First-principles data

* BaPbSrCaTe<sub>4</sub> [P2/m]: DFT-PBEsol (remark: doubtful) mean electron mass 0.37 m_e
* WMoTe<sub>4</sub>, Cr atom occupying a W lattice site in a sheet, 1 in every 6 substituted: DFT-PBEsol ionization energy 4.84 eV
* Mg<sub>14</sub>ZrAl [Amm2], Au atom occupying a Mg lattice site (site 5 of 7), 1 in every 28 substituted: r2SCAN+rVV10 substitution energy -1.11 eV
* (010)-oriented AgCuGeSe<sub>3</sub> surface [Cc], 6.0 Å thick film: DFT-HSE06 theoretical band gap 0.24 eV
* (100)-oriented AgAl surface [P4/nmm], 8.6 Å thick film: DFT-r2SCAN work function 4.07 eV
* Cs<sub>2</sub>K<sub>2</sub>CdP<sub>2</sub> [R-3m]: DFT-PBEsol volume 39.3 Å³/atom
* zirconium disilicide (ZrSi<sub>2</sub>) [C2/c], vanadium atom occupying a Zr lattice site, 1 in every 10 substituted: r2SCAN+SOC (remark: doubtful: it includes the strain energy of another functional's geometry) substitution energy 1.96 eV
* zinc perrhenate (ZnRe<sub>2</sub>O<sub>8</sub>) [P-3m1], 2D slab, 2 layers thick: HSE06+D3(BJ) electron affinity 4.59 eV